crystal, symmetry, system, theory, remark, result
BaMgGa3, I-4m2, "(100) surface, 9.0 Å film", HISS, -, calculated bandgap energy 0.00 eV
CdZn7S7Se, P3m1, "Sb substituting for Se, 1 in 4", PBEsol, "doubtful: the moment doesn't fit the electron count, so bands are partly filled on this k-mesh", calculated highest occupied to lowest unoccupied eigenvalue gap 0.000 eV
CaPtPdIn(110) surface, "F-43m, no. 216", 9.4 Å film, PBEsol, -, DOS within ~0.2 eV of EF 0.346 states/eV per atom
Pt2Cu(001) surface, "I4/mmm, no. 139", 5.6 Å film, HSE12, -, WF 5.98 eV
Y3FeAl3Sn2, "P-62m, no. 189", "neutral antisite iron on the tin sublattice, 27-atom cell", HSE06, -, DOS within ~0.4 eV of EF 0.356 states/eV per atom; spin polarisation in the vicinity of the Fermi level 1.68 %; net magnetic moment of the simulation cell (spin only) 7.458 μ_B; largest atomic spin magnetic moment 2.869 μ_B
NaGaCl4, P212121, "Cd substituting for Na, 1 in 4", TM, -, calculated widest gap in the density of states around EF 2.867 eV; calculated highest occupied to lowest unoccupied eigenvalue gap 0.000 eV
In4HgSe3(010) surface, "Pmn2_1, no. 31", 8.0 Å film, r2SCAN+D4, doubtful: it includes the strain energy of another functional's geometry, γ_surf 0.30 J m-2
ZrTaCSn, P-3m1, "(10-10) surface, 11.4 Å film", r2SCAN, -, WF 3.66 eV
HfPd4Zn5(101) surface, "P4/mmm, no. 123", 12.1 Å film, r2SCAN+SOC, -, DOS within ~0.2 eV of EF 0.403 states/eV per atom
Ni3Cu2(10-11) surface, "R-3m, no. 166", 4.3 Å film, optB88-vdW, -, DOS within ~0.2 eV of EF 1.328 states/eV per atom; spin polarisation in the vicinity of the Fermi level -73.72 %; largest atomic spin magnetic moment 0.695 μ_B
InAlBi2(110) surface, "I-42d, no. 122", 9.3 Å film, r2SCAN, -, ionisation energy 4.44 eV
IrCo2Pt, "P4/nmm, no. 129", "copper-on-platinum substitution, 1 in 8", PET-OMat-S (machine-learned potential), -, substitution energy E_sub 0.19 eV
Hf5S4Se4Te2, "Cm, no. 8", "antimony-on-selenium substitution (site 3 of 4), 1 in 8", r2SCAN+D3(BJ), -, substitution energy E_sub 2.71 eV
Ca2FeIrO6, "C2/m, no. 12", "tin-on-iridium substitution, 1 in 4", HSE06, not the ground state; doubtful, net magnetic moment of the simulation cell (spin only) 13 μ_B; largest atomic spin magnetic moment 4.184 μ_B
Pt6Ni5P, "Immm, no. 71", "palladium-on-nickel substitution (site 3 of 3), 6.67% Pd", r2SCAN, -, lattice parameter a 3.964 Å; lattice parameter b 7.026 Å; unit cell dimension c 11.51 Å; average distance from the dopant site to its 12 nearest neighbors 2.732 Å; volume change per atom 1.194 %
Ti2FeAl3, "P6_3/mmc, no. 194", -, r2SCAN, -, magnetic moment 0.57 μ_B/atom
NbMo2Se6, "Cm, no. 8", "nanosheet, 1 layer", r2SCAN+D3(BJ), -, cleaving energy 0.50 J m-2
tetragonal GeP, I4mm, "(110) surface, 7.5 Å film", HISS, doubtful: it includes the strain energy of another functional's geometry, γ_surf 0.67 J m-2
Ba2NH(11-20) surface, "P-3m1, no. 164", 9.6 Å film, HSE06, -, γ_surf 0.56 J m-2
Zr4BN2, Cmcm, "F substituting for N, 1 in 12", optB88-vdW, -, DOS within ~0.4 eV of EF 0.438 states/eV per atom
Mo4Rh5Zn(110) surface, "P4/mmm, no. 123", 7.7 Å film, PBEsol, -, DOS within ~0.2 eV of EF 1.044 states/eV per atom
Ni4Cu4AlIn5, "Amm2, no. 38", -, r2SCAN, -, ρ_calc 8.870 g/cc; average nearest-neighbor distance ⟨dNN⟩ 2.594 Å; lattice parameter a 4.394 Å; lattice parameter b 4.393 Å; unit cell dimension c 21.14 Å; average nearest-neighbor distance around Al (CN = 14) 2.829 Å
RhNiCu2, R-3m, "(11-20) surface, 7.7 Å film", PBEsol, -, DOS within ~0.2 eV of EF 1.156 states/eV per atom; spin polarisation in the vicinity of the Fermi level -34.30 %; largest atomic spin magnetic moment 0.581 μ_B
Ag6NbSbSe6Te2, R3m, -, HSE06, -, atomic volume 34.6 Å^3/atom